When an In atom (with a share of the trapped electrons; neighbours O at 2.11, 2.25 and 2.32 Å; nearest metal Ga at 3.12 Å; 3.23 Å from the defect) at interstitial H (charge -1; as a hydroxyl; nearest metals Ga at 2.3 Å, Ga at 2.4 Å, Ga at 3.0 Å, Ga at 3.0 Å and Ga at 3.1 Å) in InGaZnO4 (amorphous, low density, 5.53 g/cm³) is calculated with HSE06 on r²SCAN geometries (remark: such values missed their lab check, which had only other elements; a learned potential made the glass; metals trap two of the electrons, and in HSE06 such forms are almost never as stable as charge +1; includes a lasting rearrangement of the glass), the C_Q (e²qQ/h) of ¹¹⁵In is 223 MHz and the electric-field-gradient (EFG) asymmetry η is 0.82.